Computed values

Formula & Symmetry & Theory & Lowest optical phonon at the zone centre (negative if imaginary) [cm⁻¹] \\
\hline
hexagonal-diamond germanium & No. 194 & GFN1-xTB (tight binding) & 48.73 \\
InAl2N2Sb & No. 8 & PBEsol & 64.88 \\
ordered SrCd0.5Zn0.5OTe & No. 156 & MACE-MPA-0 (machine-learned potential) & 32.40 \\
C8H5ClP4 & No. 2 & PET-OMat-S+D3(BJ) (machine-learned potential) & 45.65 \\
Sc3Pd2Al4 & No. 174 & PBEsol & 123.4 \\
CoNi5 & Cmmm & MACE-MPA-0 (machine-learned potential) & 172.9 \\
W2CoPtNi2 & No. 99 & PET-OMat-S (machine-learned potential) & 77.02 \\
NdYIn2Al4 & No. 123 & MACE-MPA-0 (machine-learned potential) & 78.16 \\